Ta4Mo3 (P6/mmm) / HSE06 / elastic modulus C33: 360.5 GPa / elastic modulus C44: 41.59 GPa / Hill-averaged Poisson ratio: 0.370 / v_L (polycrystal): 4.813 km/s / S-wave velocity of the polycrystalline material: 2.187 km/s / θ_D from the mean sound velocity: 283.6 K
Co3PtAl2 (Cm) / TM (remark: doubtful: it includes the strain energy of another functional's geometry) / ΔH_f: -0.31 eV/atom
Hf4ZnC3 (P63/mmc) / MACE-MPA-0 (machine-learned potential) / atomic volume: 14.5 A^3/atom
CrMn2Pt (Fm-3m) / r²SCAN (remark: doubtful) / mass density: 9.663 g/cc / mean distance to the closest neighbouring atom: 2.711 Å / a: 6.260 Å / ⟨d_NN⟩ (Pt site, 8-fold coordination): 2.711 Å